Simulation summary

We ran rev-vdW-DF2 on the reaction Ru(dmbd)(CO)3* → Ru(CO)3* + dmbd* on Ru(10-15) precovered with 5.9 NH per nm² (1.69 nm² cell, dmbd: 2,3-dimethylbutadiene) (remark: this method missed its lab check on clean surfaces' barriers; the layer rearranges into a higher form than its reference, and a lower one may exist; the search may have missed a lower arrangement of the layer; the clean surface was searched harder than the layer) and found that its TS energy shift, covered minus clean surface, gas-referenced is 2.03 eV.
We ran RPBE//rev-vdW-DF2 on the reaction SiCl4* → SiCl3* + Cl* on Si-terminated tetragonal WSi2(112) precovered with 8.0 Cl per nm² (1.24 nm² cell) (remark: the layer has a lower arrangement that the search missed; the barrier may be too high, as the path starts above the reactants' lowest state; the surface itself rearranges; the layer rearranges into a higher form than its reference, and a lower one may exist; may include a further rebuilding of the surface; the clean surface's value is doubtful; it binds differently on the clean surface) and found that its TS energy shift, covered minus clean surface, gas-referenced is 3.72 eV.
When the reaction MoBr4* → MoBr3* + Br* on Si-terminated Mo3Si(110) precovered with 7.4 Cl per nm² (1.35 nm² cell) is calculated with r2SCAN+rVV10//rev-vdW-DF2 (remark: the same calculation in rev-vdW-DF2 missed its lab check on clean surfaces' barriers; the layer rearranges into a higher form than its reference, and a lower one may exist; it binds differently on the clean surface), the TS energy shift, covered minus clean surface, gas-referenced is 2.52 eV.
We ran optB88-vdW//rev-vdW-DF2 on the reaction Ti(N(CH3)2)2Cl2* → Ti(N(CH3)2)Cl2* + N(CH3)2* on Al-terminated Al3Ti(110) precovered with 8.6 Cl per nm² (in-plane cell area 1.4 nm²) (remark: the same calculation in rev-vdW-DF2 missed its lab check on clean surfaces' barriers; the surface itself rearranges; the program warned about an electronic state; may include a further rebuilding of the surface; the layer is metastable; only an estimate, as no saddle converged; it binds differently on the clean surface) and found that its TS energy shift, covered minus clean surface, gas-referenced is 4.16 eV.
We ran rev-vdW-DF2 on the reaction SiH4* → SiH3* + H* on Co/Si-terminated CoSi(100) precovered with 1.9 (Cp) per nm² (1.56 nm² cell) (remark: this method missed its lab check on clean surfaces' barriers; the clean surface's value is doubtful; the clean surface's cell may differ in width) and found that its TS energy shift, covered minus clean surface, gas-referenced is -0.02 eV.
When the reaction Rh(acac)(cod)* → Rh(CH3C(O)CHC(CH2)O)(cod)* + H* on Rh(111) precovered with 7.6 O per nm² (1.57 nm² cell, acac: acetylacetonate, cod: 1,5-cyclooctadiene) is calculated with optB88-vdW//rev-vdW-DF2 (remark: the same calculation in rev-vdW-DF2 missed its lab check on clean surfaces' barriers; the layer has a lower arrangement that the search missed; the layer rearranges into a higher form than its reference, and a lower one may exist; the search may have missed a lower arrangement of the layer), the TS energy shift, covered minus clean surface, gas-referenced is 1.32 eV.
When dissociation of adsorbed H₂ into 2 adsorbed H on Ir(111) precovered with 2.5 N,N'-dimethylacetamidinate per nm² (1.61 nm² cell, Me-amd: N,N'-dimethylacetamidinate) is calculated with optB88-vdW//rev-vdW-DF2 (remark: the same calculation in rev-vdW-DF2 missed its lab check on clean surfaces' barriers; the saddle is mainly another motion than the bond's breaking; the clean surface's cell may differ in width; the clean surface's value is doubtful), the TS energy shift, covered minus clean surface, gas-referenced is 0.12 eV.
When SiH(CH₃)₃* → Si(CH₃)₃* + H* on Mo(110) precovered with 8.0 Cl/nm² (in-plane cell area 1.12 nm²) is calculated with r2SCAN+rVV10//rev-vdW-DF2 (remark: the same calculation in rev-vdW-DF2 missed its lab check on clean surfaces' barriers; the layer rearranges into a higher form than its reference, and a lower one may exist; the clean surface's value is doubtful), the TS energy shift, covered minus clean surface, gas-referenced is 0.59 eV.
We ran optB88-vdW//rev-vdW-DF2 on the reaction AlH3(N(CH3)3)* → AlH2(N(CH3)3)* + H* on Al-terminated θ-CuAl2(001) precovered with 1.1 iPr-amd per nm² (1.83 nm² cell, iPr-amd: N,N'-diisopropylacetamidinate) (remark: the same calculation in rev-vdW-DF2 missed its lab check on clean surfaces' barriers; the saddle is mainly another motion than the bond's breaking; the clean surface's cell may differ in width) and found that its TS energy shift, covered minus clean surface, gas-referenced is 0.23 eV.
We ran RPBE//rev-vdW-DF2 on the reaction Sc(MeCp)3* → Sc(cyclo[C(CH2)CHCHCHCH])(MeCp)2* + H* on Al/Sc-terminated Al3Sc(111) precovered with 2.5 CH3CH(CH2)CH3 per nm² (2.03 nm² cell) (remark: the surface itself rearranges; the layer rearranges into a higher form than its reference, and a lower one may exist) and found that its TS energy shift, covered minus clean surface, gas-referenced is 1.38 eV.
When the reaction Ni(dmap)2* → Ni(CH3N(CH3)CHCH(CH3)O)(dmap)* + H* on Ni/Si-terminated NiSi(111) precovered with 2.6 N(CH3)2 per nm² (1.54 nm² cell, dmap: 1-dimethylamino-2-propoxide) is calculated with rev-vdW-DF2 (remark: this method missed its lab check on clean surfaces' barriers; the layer rearranges into a higher form than its reference, and a lower one may exist; the clean surface was searched harder than the layer), the TS energy shift, covered minus clean surface, gas-referenced is 2.11 eV.
We ran RPBE//rev-vdW-DF2 on cleavage of Si₂H₆* into SiH₃SiH₂* + H* on a tetragonal MoSi₂(112) slab terminated by Si and pre-covered by 1.8 C₆H₆ per nm² (in-plane cell area 1.65 nm²) (remark: DFT didn't follow the whole path; the clean surface's cell may differ in width; it binds differently on the clean surface) and found that its TS energy shift, covered minus clean surface, gas-referenced is 0.13 eV.